Computed values

At the PBE0-D3(BJ)//ωB97X-D3(BJ) level, gaseous MoEtCl4⁻ (triplet, anion of: tetrachloro(ethyl)molybdenum) (remark: the singlet is spin-contaminated, so the true gap is probably about twice this) shows an E(singlet) − E(triplet) of 0.37 eV.
At the PBE0-D3(BJ)//ωB97X-D3(BJ) level, the gas-phase reaction e + Co(O)H₂ → CoH₂⁺ + O + 2e with rearrangement of the fragment ion (remark: not checked against measurements; the double hybrid and the other functionals disagree; a species has a lower, rearranged form; the neutral has a lower form) shows a reaction threshold energy from thermochemistry at 0 K of 10.18 eV.
According to transition-state theory with Eckart tunneling on PW6B95-D3(BJ)//ωB97X-D3(BJ), the gas-phase insertion NbH3Cp2 + SiH2 → NbH2(SiH3)Cp2 (remark: the same calculation in ωB97M-V missed its lab check on rates; in ωB97M-V at 300 °C it's limited by collisions, so only an upper bound; overstated, as the saddle lies below the reactants; may be far slower at low pressure) has a log₁₀ of the second-order rate constant (cm³ molecule⁻¹ s⁻¹) in the infinite-pressure limit at 100 °C of -9.4, a log₁₀ of the second-order rate constant (cm³ molecule⁻¹ s⁻¹) in the infinite-pressure limit at 200 °C of -9.3, a log₁₀ of the second-order rate constant (cm³ molecule⁻¹ s⁻¹) in the infinite-pressure limit at 300 °C of -9.3 and a log₁₀ of the second-order rate constant (cm³ molecule⁻¹ s⁻¹) in the infinite-pressure limit at 400 °C of -9.2.
At the LAK level, CaAu₂ intermetallic (Imma, #74) (r2SCAN structure, axes a < b < c) shows a product of bulk resistivity and electron mean free path for current along a, with constant mean free path of 13.2 ×10⁻¹⁶ Ω m², a b-axis ρ₀λ figure of merit in the constant-mean-free-path approximation of 23.2 ×10⁻¹⁶ Ω m², a (ρ₀λ)_c, constant mean free path of 15.0 ×10⁻¹⁶ Ω m² and a ρ·λ (constant-MFP model, with ρ taken as 3/Tr σ) of 16.2 ×10⁻¹⁶ Ω m².
At the r²SCAN-D4//ωB97X-D3(BJ) level, O atom loss from gaseous SeO₂(OH) to form SeO(OH) (remark: not checked against measurements) shows a BDE(0 K) of 2.78 eV.
According to r²SCAN ΔSCF on r²SCAN+rVV10 geometries, a Si atom (in ISi; bonded to I, and to 3 Rh of the surface) of reacted SiI4 (split into ISi (on Rh) and 3 × I (on Rh)) on clean (111) surface of rhodium (coverage 1.01 per nm²) (remark: not checked against measurements; other products may be lower) has a Si 2p3/2 BE shift from Si with 4 bonded I neighbors in SiI₄ vapor (WF of the adsorbate-free surface added) of -4.28 eV, a silicon 2p3/2 chemical shift (initial-state part, relative to silicon bonded to 4 I in SiI₄ vapour, after adding the work function of the surface without adsorbates) of -1.78 eV and a screening contribution to the Si 2p3/2 binding energy shift with respect to Si bound to 4 I in gaseous SiI₄, with the work function of the adsorbate-free surface added of -2.50 eV.
According to r²SCAN ΔSCF on r²SCAN+rVV10 geometries, an Al atom (bonded to 3 C, and to O of the surface) of intact adsorbed AlMe3 on (111)-oriented TiN with O on every N site of the next growth layer and H attached to one of every three such O atoms (coverage 1.08 per nm²) (remark: its lab check passed, but had no case like this; an idealized termination; its calibration, in a metal, may not carry over) has a BE(Al 2p3/2) relative to the Fermi edge with single-line experimental calibration of 72.70 eV.
At the DFT-PBEsol level, a 6-atom Al cluster on Si(111), with one CH3 on each top Si atom (lowest form found, unreacted with the surface) (remark: the same calculation in r2SCAN+rVV10 missed its lab check) shows a binding energy per atom relative to isolated adatoms (positive = bound) of 2.00 eV, a formation energy per atom relative to the bulk metal of 1.55 eV, an energy released per atom on forming the adsorbed cluster from free gas-phase atoms (positive if exothermic) of 2.26 eV, a dissociation energy into adsorbed 4-atom and 2-atom clusters of 4.24 eV and a dissociation energy into adsorbed 3-atom and 3-atom clusters of 4.32 eV.